crystal & space group & system & method & remark & result \\
\hline
dissociation step *Ni(PF$_{3}$)$_{2}$ → *Ni(PF$_{3}$) + *PF$_{3}$ on the (110) facet of NiAl terminated by both Al and Ni & - & - & rev-vdW-DF2 & this method puts whole depositions too far uphill & reaction energy for separately adsorbed reactants and products 0.34 eV \\
Mo(NH)F4 adsorbed on Mo/N-terminated β-Mo2N(001) & - & - & rev-vdW-DF2 & - & shortest Mo-Mo bond length at the adsorbate/surface interface 2.82 Å; d(F_ads–Mo_surf), shortest 2.07 Å; d(N_ads–Mo_surf), shortest 2.03 Å; maximum Mo-F bond length within the adsorbate 2.13 Å; d(Mo–N) in the adsorbate 1.85 Å; d(N–H) in the adsorbate 1.03 Å \\
charge-compensated Yb-doped tetragonal ZrO$_{2}$ (P42/nmc) with Yb on 12.5% of cation sites and vacancies on 3.12% of O sites & - & σ = 0, single SQS configuration, Zr$_{28}$Yb$_{4}$O$_{62}$ & DFT (PBEsol) & the same calculation in r2SCAN+rVV10 missed its lab check & orientationally averaged static dielectric constant, clamped cell 35.8; minimum principal value of the static relative permittivity tensor at fixed strain 26.7; intermediate principal static dielectric constant at constant strain 39.2; ε$_{max}$^S (static, largest principal value) 41.5 \\
hexagonal Au$_{5}$Sr & P6/mmm, hexagonal & r2SCAN-relaxed structure & HSE06 hybrid DFT & - & G/A (ballistic) across (0001) 0.698 ×10¹⁵ S/m²; G/A (ballistic) across (10$\bar{1}$0) 0.471 ×10¹⁵ S/m²; G/A (ballistic) across (11$\bar{2}$0) 0.485 ×10¹⁵ S/m²; G/A (ballistic) across (10$\bar{1}$1) 0.642 ×10¹⁵ S/m² \\
AlMe2Cl adsorbed on α-quartz SiO2(0001) with 9.7 geminal silanols per nm² & - & coverage 0.70 per nm², intact & HSE06-D3//r2SCAN+rVV10 & the same calculation in r2SCAN+rVV10 missed its lab check & E(adsorbate/surface) − E(surface) − ½E([AlMe2Cl]2) -0.63 eV \\
hexagonal Zr$_{5}$Sb$_{3}$P & P6$_{3}$/mcm, hexagonal & r2SCAN-relaxed structure & DFT (PBEsol) & - & ρλ along the a axis at constant λ 24.7 ×10⁻¹⁶ Ω m²; ρ₀λ product along c (constant mean free path approximation) 13.1 ×10⁻¹⁶ Ω m²; resistivity scaling figure of merit ρλ (constant-λ approximation, from orientation-averaged σ) 19.1 ×10⁻¹⁶ Ω m² \\
zinc-blende Ge$_{0.5}$Si$_{0.5}$ & - & interstitial fluorine atom & HSE06 hybrid DFT & a lower state may be missing; this method missed its lab check & (+1/−1) CTL above the VBM 0.34 eV; (+1/−1) CTL below the CBM 0.75 eV \\
GaAs (gallium arsenide) & F$\bar{4}$3m, cubic & ordered alloy with Sb on 1 of 4 As sites, Ga$_{4}$As$_{3}$Sb (P$\bar{4}$3m), uncharged cell, stretched in the [111] direction with all other strains free to relax & r2SCAN meta-GGA & - & ΔV/V$_{0}$ at 15% tensile strain 11.8 %; ΔV/V$_{0}$ at 16.2% tensile strain 13.1 %; ΔV/V$_{0}$ at 17.5% tensile strain 14.4 % \\